Calculated properties

BEEF-vdW predicts that the (11-20) AgCu$_{3}$ surface in R-3m, rhombohedral (5.3-Å-thick slab) has a work function of 4.54 eV.
r2SCAN gives the (0001) Sc$_{3}$Rh$_{2}$ surface in P-3m1, trigonal (16.6-Å-thick slab) a work function of 2.84 eV.
r2SCAN gives the (001) Co$_{8}$Ga surface in I4/mmm, tetragonal (3.5-Å-thick slab) a work function of 4.47 eV.
PBEsol predicts that the (100) Ta$_{3}$Mo surface in Pmma, orthorhombic (4.6-Å-thick slab) has a work function of 4.63 eV.
r2SCAN predicts that the (10-10) Sc$_{3}$NiAl$_{5}$ surface in P-62m, hexagonal (11.6-Å-thick slab) has a work function of 3.77 eV.
PBEsol gives the (10-10) surface of CaSb in P63/mmc (16.4 Å film) (remark: doubtful) a work function of 3.04 eV.
GAM predicts that the (10-10) Y$_{3}$PtPd$_{2}$In$_{3}$ surface in P-62m, hexagonal (13.1-Å-thick slab) has a work function of 3.34 eV.
HSE12s gives the (001) Ti$_{2}$NbIn surface in Cmcm, orthorhombic (9.4-Å-thick slab) a work function of 4.36 eV.
rMS-RPBEl predicts that the (100) VIr$_{5}$ surface in Cmmm, orthorhombic (7.6-Å-thick slab) has a work function of 5.11 eV.
TASK gives the (100) surface of ScAg8 in I4/mmm (8.6 Å film) a work function of 3.80 eV.
r2SCAN+SOC gives a slab cut parallel to the (100) plane of La$_{2}$ScGe$_{2}$ (thickness ≈ 8 Å, indices referred to the ordered cell, Ce substituted for the outermost La) a work function of 2.82 eV.
WC predicts that the (010) CaAs$_{2}$ surface in P2$_{1}$/m, monoclinic (5.7-Å-thick slab) has a work function of 3.74 eV.
optPBE-vdW predicts that the (100) PbTe$_{3}$ surface in P4/nmm, tetragonal (8.9-Å-thick slab) has a work function of 4.70 eV.
HSE06 predicts that the (110) surface of MgNiN in P4/mmm (11.0 Å film) (remark: doubtful) has a work function of 4.07 eV.
SCAN+rVV10 predicts that the (100) Y$_{6}$CSe$_{3}$S$_{2}$ surface in C2/m, monoclinic (9.5-Å-thick slab) has a work function of 3.46 eV.
r2SCAN gives the (110) TaRhCuGa surface in F-43m, cubic (6.5-Å-thick slab) a work function of 4.59 eV.
TASK predicts that the (101) PuIn surface in P4/mmm, tetragonal (10.5-Å-thick slab) has a work function of 3.22 eV.
LDA predicts that the (010) MnFeGe surface in Pmmn, orthorhombic (7.5-Å-thick slab) has a work function of 4.82 eV.
PBEsol gives the (100) YZnSn$_{2}$ surface in P4/nmm, tetragonal (6.5-Å-thick slab) a work function of 4.22 eV.
vdW-DF3-opt2 gives the (110) K$_{3}$Sb$_{2}$ surface in C2/c, monoclinic (12.9-Å-thick slab) a work function of 2.71 eV.
LDA predicts that the (100) Pt$_{8}$Al surface in I4/mmm, tetragonal (4.1-Å-thick slab) has a work function of 5.28 eV.
MVS gives the (11-20) Al$_{2}$C surface in P-3m1, trigonal (4.6-Å-thick slab) a work function of 5.05 eV.
optB86b-vdW gives the (10-11) HfCu$_{2}$ surface in P6/mmm, hexagonal (11.2-Å-thick slab) a work function of 4.39 eV.
HISS gives the (001) Ni$_{2}$Cu surface in I4$_{1}$/amd, tetragonal (20.9-Å-thick slab) (remark: doubtful) a work function of 4.08 eV.
LDA gives the (101) surface of La4YGa5 in P4/mmm (10.8 Å film) a work function of 3.35 eV.
r2SCAN predicts that the (110) Sc$_{4}$PdGa$_{3}$ surface in P4/mmm, tetragonal (4.7-Å-thick slab) has a work function of 3.81 eV.
vdW-DF-cx gives the (110) surface of NiCuZnAl in P4mm (8.2 Å film) a work function of 4.82 eV.
LDA gives the (100) surface of CaPdAgSi2 in I-4m2 (4.2 Å film) a work function of 3.61 eV.
PBEsol gives the (001) surface of PdGa in P213 (7.3 Å film) a work function of 4.57 eV.
r2SCAN gives the (100) MgZr$_{2}$Sn surface in I4/mmm, tetragonal (6.5-Å-thick slab) a work function of 3.76 eV.
HISS+SOC gives the (11-20) BaAgZn$_{2}$ surface in R-3m, rhombohedral (9.0-Å-thick slab) a work function of 2.90 eV.
Measurements on W (Im-3m) find a work function of 5.26 eV ((110) face, microstructure of 110 faces, surface ionization of sodium). PBEsol gives the (110) A15 W surface (15.1-Å-thick slab) a work function of 4.74 eV.